DFT results

Calculations on ScAuGe in F-43m with r²SCAN yield a calculated smallest direct gap of 0.961 eV.

With r²SCAN, we obtain for Hf2ZrVN4 in Pmm2 (on the lattice of Hf2ZrTaN4) a mean distance to the nearest neighbour of 2.237 Å and a mean distance from the V site to its 6 nearest neighbours of 2.231 Å.

With r²SCAN, we obtain for Al3PAs2 in P3m1 (+2.4% biaxial strain in the (0001) plane) a lattice constant a of 4.060 Å, a lattice constant c of 9.605 Å, a density of 3.170 g/cm³, a mean distance to the nearest neighbour of 2.429 Å, a shortest distance from As to its first shell of neighbours of 2.458 Å and a longest distance from As to its first shell of neighbours of 2.478 Å.

Calculations on Mo2IrSi3 in P4/mmm (+3% biaxial strain in the (110) plane, other dimensions held) with PET-OMat-S (machine-learned potential) (remark: without LO-TO splitting) yield a highest zone-center phonon frequency of 298 cm-1.

Calculations on ScSbFe2O6 in R3 (on the lattice of ScSbNi2O6) with PBEsol+DMFT yield a largest lasting moment of a d shell in the paramagnet of 3.845 μB and a largest instantaneous moment of a d shell of 3.868 μB.

With WC, we obtain for Sc2FeCuCo4C2 in I4/mmm (at 8 GPa) a volume of 10.6 Å³/atom.

Calculations on TlBiF4 in P4/mmm with DD-PBE0 yield a calculated band gap of 5.74 eV.

Calculations on NaIn2GaI4 in P2/m (-1.5% uniaxial strain along [001]) with TPSSh yield a calculated smallest direct gap of 1.952 eV.

With r²SCAN, we obtain for AuAsTe4 in C2/m (+0.75% uniaxial strain along [100]) (remark: without LO-TO splitting) a highest zone-center phonon frequency of 150 cm-1.

Calculations on ordered Cs0.5Rb0.5Br2 in C2/m with r2SCAN+SOC yield a volume of 44.2 Å³/atom.

Calculations on CsKPb2O3 in C2 with LDA yield a mean electron effective mass of 0.50 m_e.

Calculations on Lu6P3TeSe2 in C2/m with PET-MAD-S 1.6 (machine-learned potential) (remark: without LO-TO splitting) yield a highest zone-center phonon frequency of 333 cm-1.

Calculations on ordered GeS0.5Te0.5 in Cm (+1.5% biaxial strain in the (100) plane) with SevenNet-l3i5 (machine-learned potential) (remark: doubtful: it relaxed to a cell whose proportions differ from the given one's by over 8%; without LO-TO splitting) yield a highest zone-center phonon frequency of 211 cm-1.

Calculations on ordered In0.2Al0.8N in I-4 with PBEsol yield a bulk modulus of 187 GPa.

With LDA, we obtain for SrAgBi in I4_1md a density of states within about 0.2 eV of the Fermi level of 0.326 states/eV per atom.

With r²SCAN, we obtain for CdZn5SSe5 in Cm (+1.2% shear strain between [001] and [010]) an energy relative to the unstrained cell of 0.246 meV/atom and a shear stress of 0.284 GPa.

Calculations on Y2NiIn in P4/mmm with LDA yield a formation energy of -0.49 eV/atom.

With rVV10, we obtain for ScTeBr in C2/m a calculated band gap of 1.06 eV.

With PBEsol, we obtain for CoSnCl4F2 in P-1 a net magnetic moment of 0.38 μB/atom.

With BEEF-vdW, we obtain for Pb3ZnSeTe3 in Pm a volume of 37.4 Å³/atom.

Calculations on Be2SnGeP4 in I-4 (-0.5% biaxial strain in the (001) plane) with PBEsol yield a volume of 18.3 Å³/atom.

With HSE06, we obtain for LiAgIn2Te4 in I-4 (on the lattice of LiAgGa2Te4) a calculated smallest direct gap of 1.932 eV.

Calculations on CaMgZn2Al in I-4m2 (+1.5% biaxial strain in the (001) plane, other dimensions held) with SOGGA yield a density of states within about 0.2 eV of the Fermi level of 0.490 states/eV per atom, an energy relative to the unstrained cell of 3.012 meV/atom and a mean in-plane stress, positive in tension of 1.708 GPa.

With WC, we obtain for Mn2CoAl in F-43m (+1% uniaxial strain along [001]) a calculated band gap of 0.00 eV.

With PBEsol, we obtain for CaAc2O4 in I4/mmm (remark: without LO-TO splitting) a highest zone-center phonon frequency of 642 cm-1.

With PBEsol, we obtain for MoSiSb in P4/nmm a resistivity times mean free path, ρλ (in the basal plane) of 12.05 10⁻¹⁶ Ω m², a resistivity times mean free path, ρλ (along c) of 20.55 10⁻¹⁶ Ω m² and a Poisson's ratio (Hill average) of 0.310.

Calculations on BaCa2S3 in P-3m1 with HSE06 yield a mean electron effective mass of 0.43 m_e.

With r²SCAN, we obtain for In5AlP6 in P3m1 (on the lattice of In5AlAs6) a lowest optical phonon at the zone centre (negative if imaginary) of 37.47 cm⁻¹.

With HSE06, we obtain for Sc3AlO in Pm-3m (remark: doubtful: it includes the strain energy of another functional's geometry) a formation energy of -1.51 eV/atom.

With rev-vdW-DF2, we obtain for Y2HfO3 in I4/mmm (on the lattice of Y2HfN3) a calculated band gap of 0.00 eV.

Calculations on ZnWSe4 in C2/c with rVV10 yield a density of states within about 0.4 eV of the Fermi level of 0.291 states/eV per atom, a shear modulus (Hill average) of 8.75 GPa, a Young's modulus (Hill average) of 24.00 GPa and a Poisson's ratio (Hill average) of 0.371.

Calculations on LaScN2 in Cmmm (on the lattice of YScN2) with MS0 yield a calculated band gap of 0.00 eV.